Computed values

| compound | theory | remark | thermochemical threshold energy at 0 K [eV] |
|---|---|---|---|
| gas-phase dissociative electron attachment e⁻ + GeMe2(iPr) → GeMe(iPr)⁻ + CH3 | B2GP-PLYP-D3(BJ)//ωB97X-D3(BJ) | not checked against measurements | 1.46 |
| electron-impact dissociative attachment of GaF$_2$Cl gas forming GaF$_2$ and Cl⁻ | PBE0-D3(BJ)//ωB97X-D3(BJ) | not checked against measurements | 0.53 |
| the gas-phase dissociative ionization e⁻ + GaMe2(nPr) → GaMe(nPr)⁺ + CH3 + 2 e⁻ | B2GP-PLYP-D3(BJ)//ωB97X-D3(BJ) | not checked against measurements | 8.88 |
| gas-phase dissociative attachment (e + SnF$_3$(NH$_2$) → NH$_2$⁻ + SnF$_3$) | CCSD(T)//ωB97X-D3(BJ) | not checked against measurements | 2.50 |
| formation of the SeCl⁺/NH$_2$⁻ ion pair in electron collisions with free SeCl(NH$_2$) molecules | B2GP-PLYP-D3(BJ)//ωB97X-D3(BJ) | not checked against measurements | 11.17 |
| gas-phase ion-pair formation e⁻ + InMe2Et → InMe2⁺ + C2H5⁻ + e⁻ | CCSD(T)//ωB97X-D3(BJ) | not checked against measurements | 8.59 |
| gas-phase dissociative electron attachment e⁻ + Hf(tBu)(OMe)3 → Hf(tBu)(OMe)2⁻ + OCH3 | B2GP-PLYP-D3(BJ)//ωB97X-D3(BJ) | not checked against measurements | 5.08 |
| electron-induced dipolar dissociation (DD) of an isolated BS molecule into B⁺ and S⁻ | ωB97M-V//ωB97X-D3(BJ) | not checked against measurements | 11.85 |
| the gas-phase dissociative ionization e⁻ + InH(NMe2)2 → InH(NMe2)⁺ + NMe2 + 2 e⁻ | ωB97M-V//ωB97X-D3(BJ) | not checked against measurements | 8.96 |
| gas-phase dissociative ionization e⁻ + TeHMe → TeMe + H⁺ + 2 e⁻ | CCSD(T)//ωB97X-D3(BJ) | not checked against measurements | 16.28 |
| gas-phase negative ion formation via e⁻ + MgClBr → MgCl⁻ + Br | CCSD(T)//ωB97X-D3(BJ) | not checked against measurements | 2.53 |
| the gas-phase dissociative ionization e⁻ + B(SH)2 → B(SH)⁺ + SH + 2 e⁻ | ωB97M-V//ωB97X-D3(BJ) | not checked against measurements | 12.50 |
| the gas-phase dissociative electron attachment e⁻ + TeEtF → TeF⁻ + C2H5 | ωB97M-V//ωB97X-D3(BJ) | not checked against measurements | 0.10 |
| gas-phase dissociative attachment (e + SiF(OH) → OH⁻ + SiF) | PBE0-D3(BJ)//ωB97X-D3(BJ) | not checked against measurements | 3.74 |
| gas-phase ion-pair formation e⁻ + TiCp(NMe2) → Ti(NMe2)⁺ + Cp⁻ + e⁻ | B2GP-PLYP-D3(BJ)//ωB97X-D3(BJ) | not checked against measurements; an electronic state is unsure | 8.50 |
| gas-phase dissociative ionization e⁻ + Si(NMe2)2(OEt) → Si(NMe2)(OEt) + NMe2⁺ + 2 e⁻ | B2GP-PLYP-D3(BJ)//ωB97X-D3(BJ) | not checked against measurements; a ground state's spin is unsure; the ion is taken intact, though it has a lower isomer | 10.70 |
| formation of the Bi(SiH$_3$)$_2$⁺/SiH$_3$⁻ ion pair in electron collisions with free Bi(SiH$_3$)$_3$ molecules | CCSD(T)//ωB97X-D3(BJ) | not checked against measurements | 8.28 |
| gas-phase dissociative electron attachment e⁻ + TiCp(OMe) → TiCp + OCH3⁻ | ωB97M-V//ωB97X-D3(BJ) | not checked against measurements; a ground state's spin is unsure | 3.52 |
| H atom loss on electron ionization of gaseous MoH$_5$ leaving a rearranged MoH$_4$⁺ cation and 2 free electrons | r2SCAN-D4//ωB97X-D3(BJ) | not checked against measurements | 10.18 |
| gas-phase electron-impact dissociative ionization e + WF$_2$Cl → WFCl⁺ + F + 2e | PBE0-D3(BJ)//ωB97X-D3(BJ) | not checked against measurements | 13.72 |
| gas-phase negative ion formation via e⁻ + MoOBr$_2$ → MoOBr⁻ + Br | r2SCAN-D4//ωB97X-D3(BJ) | not checked against measurements; a ground state's spin is unsure | 2.58 |
| the gas-phase dissociative ionization e⁻ + IrH(PF3) → Ir(PF3)⁺ + H + 2 e⁻ | B2GP-PLYP-D3(BJ)//ωB97X-D3(BJ) | not checked against measurements; includes a large, rough spin-orbit shift | 11.15 |
| gas-phase dissociative ionization e⁻ + IrCp2 → IrCp⁺ + Cp + 2 e⁻ | r2SCAN-D4//ωB97X-D3(BJ) | not checked against measurements | 11.02 |
| gas-phase electron-impact dissociative ionization e + MoFCl$_5$ → MoFCl$_4$⁺ + Cl + 2e | PBE0-D3(BJ)//ωB97X-D3(BJ) | not checked against measurements | 10.63 |